- Ta5P6 (P63/mcm), (11-21) surface: r²SCAN surface formation energy 1.2 J/m2
- hexagonal SnCu2Li (P6_3/mmc), (11-20) surface plane: RPBE DFT (RPBE) adsorption energy for O* -0.15 eV, CO adsorption energy (RPBE) -0.53 eV, energy of adsorption of O minus that of CO using the Hammer–Hansen–Nørskov revised PBE (RPBE) functional 0.37 eV
- rhombohedral YCrB2O6 (R-3): r2SCAN+U+rVV10 (remark: the magnetic order is undecided) largest atomic magnetic moment 2.47 μB, volume magnetization μ_0M 0.35 T, magnetic energy difference ΔE = E_other − E_FM (lowest-energy other order) 0.0 meV per magnetic atom
- monoclinic Sn4Ca3SrO12 (Pm): r²SCAN net magnetization 0.0 μ_B/atom
- ScFe6Sn6 (P6/mmm), (0001) surface: r²SCAN (remark: on (0001), next to Fe) kinetic barrier to dissociative adsorption of CO2 gas with the r2SCAN meta-GGA 0.887 eV
- GaSn2Bi (I-42d): PBEsol G 18 GPa, Young's modulus 47 GPa
- gamma-Ni31Si12: PBEsol B_0 226 GPa
- monoclinic Ge5Te6 (C2/m): r²SCAN average volume per atom 31 A^3/atom
- cubic HgMg3Se4 (P-43m): r2SCAN+rVV10 surface energy of the most stable (001) termination 0.336 J/m2
- WC-type MoN (P-6m2): r²SCAN B_0 371 GPa; vs experiment: MoN (δ, hexagonal): bulk modulus = 345 GPa
- trigonal Al16Ti16Hf15Sr (P-3m1): r²SCAN B_0 106 GPa
- Bi17In6AsO36 (P1), (100) surface: r²SCAN (remark: perhaps lowered by a distortion) surface formation energy 0.4 J/m2